{"formula": "TiNbCo5Al", "sg": "P4/mmm", "case": "neutral V_Ti, pure-element reservoirs, 32-atom supercell", "xc": "DFT-PBEsol", "formation enthalpy [eV]": 3.1}
{"formula": "CuHgSI", "sg": "Pna21", "case": "neutral S_i, pure-element reservoirs, 32-atom supercell", "xc": "DFT-PBEsol", "formation enthalpy [eV]": 1.1}
{"formula": "In5GaP3As3", "sg": "Cm", "case": "neutral V_In (site 3 of 5), pure-element reservoirs, 36-atom supercell", "xc": "r2SCAN+rVV10+SOC", "remark": "doubtful: it includes the strain energy of another functional's geometry", "formation enthalpy [eV]": 4.4}
{"formula": "Rb2NaMnH6", "sg": "P-3m1", "case": "neutral V_Mn, pure-element reservoirs, 60-atom supercell", "xc": "r2SCAN+rVV10", "formation enthalpy [eV]": 1.7}
{"formula": "Cs2TeI4", "sg": "I4/mmm", "case": "neutral V_I, pure-element reservoirs, 28-atom supercell", "xc": "r2SCAN+D3(BJ)-ATM", "remark": "doubtful: it includes the strain energy of another functional's geometry", "formation enthalpy [eV]": 1.9}
{"formula": "PrNi4Cd", "sg": "F-43m", "case": "neutral Pr_Cd, pure-element reservoirs, 24-atom supercell", "xc": "DFT-PBEsol", "formation enthalpy [eV]": -0.5}
{"formula": "MgPt2", "sg": "I41/amd", "case": "neutral V_Pt (next to 6 Mg and 6 Pt), 24-site supercell, μ_Mg at the Mg-rich limit", "xc": "DFT-PBEsol", "formation enthalpy [eV]": 1.2}
{"formula": "Nb3MoS7Se", "sg": "R3m", "case": "neutral V_S (site 7 of 7), pure-element reservoirs, 36-atom supercell", "xc": "optB88-vdW", "remark": "doubtful: it includes the strain energy of another functional's geometry", "formation enthalpy [eV]": 2.8}
{"formula": "TiSn2PtSe8", "sg": "P2/m", "case": "neutral V_Se (next to 2 Sn and 1 Ti), pure-element reservoirs, 24-atom supercell", "xc": "rev-vdW-DF2", "remark": "doubtful: it includes the strain energy of another functional's geometry", "formation enthalpy [eV]": 0.9}
{"formula": "Au5Ag4Zn4", "sg": "P-1", "case": "neutral V_Au (next to 8 Au and 4 Zn), pure-element reservoirs, 26-atom supercell", "xc": "DFT-r2SCAN", "formation enthalpy [eV]": 0.5}
{"formula": "Mg3Ga2GeO8", "sg": "Cm", "case": "neutral Mg_Ga (site 2 of 2), pure-element reservoirs, 28-atom supercell", "xc": "MACE-MPA-0+D3(BJ) (machine-learned potential)", "formation enthalpy [eV]": -1.1}
{"formula": "LaPtBi", "sg": "P63mc", "case": "neutral V_Pt, pure-element reservoirs, 54-atom supercell", "xc": "DFT-HSE06", "remark": "doubtful: it includes the strain energy of another functional's geometry", "formation enthalpy [eV]": 1.1}